DFT results

Calculations on wurtzite-derived zinc silicon nitride with r2SCAN+rVV10 yield a computed minimum direct band gap of 4.18 eV.

Calculations on calcite-type FeBO3 in R-3c with HSE06, on the structure from r2SCAN+U yield an electronic dielectric constant of 4.42.

With DFT-r2SCAN, we obtain for IrNb5 in Cmmm a ΔEf of -0.3 eV/atom.

With Boltzmann equation in r2SCAN, we obtain for CdMgSe2 in Pna2_1 (temperature: 300) a mean κ_lat at T = 300 K obtained by solving the phonon Boltzmann equation with r2SCAN force constants of 4.81 W/m·K, a lattice thermal conductivity along the least conductive direction at 300 K (BTE, r2SCAN) of 4.53 W/m·K, a ratio of maximum to minimum directional lattice thermal conductivity at 300 K from the Boltzmann transport equation with the r2SCAN functional of 1.17, an average frequency-normalised phonon broadening at 300 K at the r2SCAN level of 1.1 % and a wave-like tunneling fraction of the lattice thermal conductivity at 300 K from the Boltzmann transport equation with r2SCAN of 1.94 %.